DFT results

| Crystal | Symmetry | Theory | Volume [Å³ per atom] |
|---|---|---|---|
| AlCuV$_{2}$ | P4/mmm | r2SCAN meta-GGA | 13.1 |
| ZnCd2Te3 | Cmc21 | bond-order (force field) | 31.7 |
| Ga$_{3}$BP$_{4}$ | R3m | PET-OMat-S (machine-learned potential) | 18.5 |
| AlInPAs | R3m | SG4 | 23.9 |